r2SCAN+rVV10 predicts that the band of the antisymmetric Si-Cl stretch of Cl bonded to Si (3 modes per cell) at the reacting site after the step O-H* + Si2Cl6 → O-Si(SiCl3)Cl2* + HCl (SiCl3 = trichlorosilyl) on amorphous SiO2 surface carrying 4.1 × 10¹⁴ OH/cm² (simulation cell of 1.5 nm²) (remark: such values missed their lab check in r2SCAN+rVV10; one small patch, and a learned potential made the glass; the product may have lower forms) has a harmonic vibrational frequency of the band's lowest mode of 565 1/cm and a highest harmonic frequency in the band of 611 1/cm.